## NMe3 adsorbed on TiN(111), with a full layer of O in the places of the next N, and H on one O in three, coverage 1.08 per nm², intact
rev-vdW-DF2 results
remark: an idealized termination
shortest bond length between an N atom of the adsorbate and an H atom of the surface: 1.17 Å